Simulation summary

Ba2Au6Ge3 [P-62m, hexagonal] by PBEsol -> volume 22.3 Å³/atom
LiSrHTa2O7 [Ama2] by LDA (remark: doubtful: it includes the strain energy of another functional's geometry) -> energy of formation -3.00 eV/atom
Hg2Zn4S3Se3 [P1, triclinic], phosphorus-for-sulfur substitution (site 2 of 3), 1 in every 6 substituted by r2SCAN -> lattice constant a 3.926 Å, lattice constant b 6.645 Å, lattice constant c 10.78 Å, mean distance from the doped site to its 4 nearest neighbours 2.382 Å, change in volume per atom -0.146 %
ordered Hf0.5Zr0.5CuSn2 [P4mm, tetragonal], scandium-for-zirconium substitution, 1 in every 4 substituted by r2SCAN -> lattice constant a 4.177 Å, lattice constant c 9.140 Å, mean distance from the doped site to its 12 nearest neighbours 3.085 Å, change in volume per atom 0.212 %
Ti3Rh6FeCo2 [C2/m] by r2SCAN (remark: not the ground state; doubtful: it relaxed to a cell whose proportions differ from the given one's by over 8%) -> bulk modulus 215 GPa
Ni4Cu3In3 [P-3m1, trigonal], zinc-for-copper substitution (6-fold site), 1 in every 9 substituted by r2SCAN -> substitution energy -0.59 eV
MoBiO4 [Pnc2, orthorhombic], (010) facet, film 5.4 angstroms in thickness by optB86b-vdW (remark: doubtful: it includes the strain energy of another functional's geometry) -> surface energy 0.59 J/m2
Zr4AsSeS4 [Cm, monoclinic] by SevenNet-0 (machine-learned potential) -> energy of formation -1.43 eV/atom
Sc3Te4 [Cmmm, orthorhombic], vanadium-for-scandium substitution (site 1 of 2), 1 in every 12 substituted by r2SCAN -> lattice constant a 8.371 Å, lattice constant b 11.53 Å, lattice constant c 4.126 Å, mean distance from the doped site to its 6 nearest neighbours 2.874 Å, change in volume per atom -0.411 %
ZrTaCo4 [F-43m], Al substituting for Co, 1 in 16 by r²SCAN+rVV10 -> substitution energy -0.67 eV
VWMoRu [F-43m] by PBEsol -> energy of formation -0.06 eV/atom
Co8NiB2Si4 [I-42m, tetragonal] by HSE06 -> density of states within about 0.4 eV of the Fermi level 0.429 states/eV per atom
Sc2GaAl3N6 [P3m1, trigonal], neutral nitrogen-site vacancy (site 3 of 6), supercell size: 48 atoms, reference: pure elements by PBEsol -> defect formation energy 2.98 eV
Fe2Al [P-3m1, trigonal] by HSE06 -> calculated band gap 0.00 eV
LaAuN [P4/nmm], (100) surface, 7.3 Å film by TM -> density of states within about 0.2 eV of the Fermi level 0.249 states/eV per atom
Cu2Sb-type MnAlGe [P4/nmm], Hg substituting for Al, 1 in 8 by MACE-MPA-0 (machine-learned potential) -> substitution energy 1.62 eV